Within r2SCAN+rVV10 on rev-vdW-DF2 geometries, an ordered monolayer of the amine C4H11N (R-NH2 → RNH2*, R = butyl) on bare Cu(111) (4.55 molecules per nm², 1 per cell) (remark: not checked against measurements) is found to have an average reaction energy per adsorbate (uncoated surface and gas as reference, negative = favourable) of -0.96 eV and a φ (uncoated substrate) of 4.96 eV. Within optB88-vdW on rev-vdW-DF2 geometries, an ordered monolayer of the phosphonic acid C12H11O3P (R-PO(OH)2 → RPO3H* + H*, R = biphenyl-4-yl, H* on a surface anion) on bare α-Al2O3(0001) (3.41 molecules per nm², 2 per cell) (remark: not checked against measurements; protons moved, so the layer isn't quite the equation's product; includes a rearrangement of the surface) is found to have an average reaction energy per adsorbate (uncoated surface and gas as reference, negative = favourable) of -4.51 eV. An ordered monolayer of the phosphonic acid C2H7O3P (R-PO(OH)2 → RPO3H* + H*, R = ethyl, H* on a surface anion) on TiO₂(101) (anatase, clean surface) (2.58 molecules/nm², 1 per cell) was studied in rev-vdW-DF2 (remark: not checked against measurements), where its average reaction energy per adsorbate (uncoated surface and gas as reference, negative = favourable) equals -2.32 eV and its energy change per unit area on reaction of the gas with the uncoated surface (negative if energy is released) equals -6.0 eV/nm². An ordered monolayer of the sulfonic acid C12H26O3S (R-SO3H → RSO3* + H*, R = dodecyl, H* on a surface anion) on bare (001)-oriented monoclinic HfO₂ surface (2.53 molecules/nm², 2 per cell) was studied in optB88-vdW on rev-vdW-DF2 geometries (remark: not checked against measurements; includes a rearrangement of the surface), where its average reaction energy per adsorbate (uncoated surface and gas as reference, negative = favourable) equals -4.35 eV. Within BEEF-vdW on rev-vdW-DF2 geometries, an ordered monolayer of the thiol C6H6S (R-SH → RS* + ½ H2, R = phenyl) on bare Ru(0001) surface (3.17 molecules/nm², 1 per cell) (remark: not checked against measurements) is found to have an average reaction energy per adsorbate (uncoated surface and gas as reference, negative = favourable) of -1.67 eV and a φ (uncoated substrate) of 5.23 eV.